Simulation summary

Si, substitutional Al impurity complexed with a substitutional Se impurity (AlSi–SeSi), net spin 0 μB at charge +1 and 1 μB at charge 0 / DFT-HSE06 (remark: such values missed their lab check) / emission width at 0 K (electron capture at charge +1): 0.07 eV / emission width at 0 K (hole capture at charge 0): 0.08 eV
4H-SiC, Ga incorporated on the Si sublattice complexed with vanadium incorporated on the Si sublattice, on the hexagonal site of Si and the quasi-cubic site of Si, net spin 1 μB at charge -1 and 2 μB at charge -2 / DD-r²SCAN (remark: the pair isn't bound at some charges; such values missed their lab check) / emission width at 0 K (hole capture at charge -2): 0.43 eV
HfO₂ in Pca2₁, N incorporated on the O sublattice (NO), on the O site with 3 Hf neighbours at a mean 2.10 Å, net spin 1 μB at charge 0 and 0 μB at charge -1, in a metastable form at charge -1 / HISS (remark: such values missed their lab check) / emission width at 0 K (electron capture at charge 0): 0.54 eV / emission width at 0 K (hole capture at charge -1): 0.55 eV
ordered Hf₀.₅Zr₀.₅O₂ in Pc, N incorporated on the O sublattice (NO), on the O site with 2 Hf + 1 Zr neighbours at a mean 2.11 Å, net spin 1 μB at charge +2 and 0 μB at charge +1, in a metastable form at charge +1 / HISS (remark: the host also self-traps holes; such values missed their lab check) / emission width at 0 K (hole capture at charge +1): 0.58 eV
rutile TiO₂ in P4₂/mnm, Rh incorporated on the Ti sublattice (RhTi), net spin 1 μB at charge 0 and 0 μB at charge -1 / DFT-HSE06 (remark: depends on the cell's size; such values missed their lab check) / emission width at 0 K (electron capture at charge 0): 0.47 eV
MgO, Co incorporated on the Mg sublattice (CoMg), net spin 0 μB at charge +1 and 1 μB at charge 0, in a metastable form at charge 0 / DD-r²SCAN (remark: the spin is unsure; a lower electronic state was found; such values missed their lab check) / emission width at 0 K (electron capture at charge +1): 0.91 eV / emission width at 0 K (hole capture at charge 0): 0.80 eV
α-quartz GeO2 in P3121, Al on Ge's site, net spin 2 μB at charge +1 and 1 μB at charge 0, in a metastable form at charge 0 / DD-r²SCAN (remark: such values missed their lab check) / emission width at 0 K (electron capture at charge +1): 0.65 eV
corundum (Al₂O₃), Ga incorporated on the Al sublattice complexed with a H interstitial defect (Ga_Al–Hᵢ), net spin 1 μB at charge -2 and 0 μB at charge -3, in a metastable form at charge -2 / DFT-r2SCAN (remark: it has rearranged away from the named sites; the pair isn't bound at some charges; such values missed their lab check) / emission width at 0 K (hole capture at charge -3): 0.79 eV
GaN, Be incorporated on the Ga sublattice complexed with a vacant N site (BeGa–VN), net spin 1 μB at charge +1 and 0 μB at charge 0 / DFT-HSE06 (remark: one charge is never the lowest (negative U); such values missed their lab check) / emission width at 0 K (electron capture at charge +1): 0.42 eV
AlN, Si incorporated on the Al sublattice complexed with a vacant N site (SiAl–VN), net spin 1 μB at charge -1 and 0 μB at charge -2, in a metastable form at charge -2 / DD-r²SCAN (remark: one charge is never the lowest (negative U); a lower electronic state was found; such values missed their lab check) / emission width at 0 K (hole capture at charge -2): 0.55 eV
wurtzite ZnO in P63mc, Na on Zn's site next to a vacancy of O, net spin 1 μB at charge 0 and 0 μB at charge -1 / DFT-HSE06 (remark: one charge is never the lowest (negative U); such values missed their lab check) / emission width at 0 K (hole capture at charge -1): 0.39 eV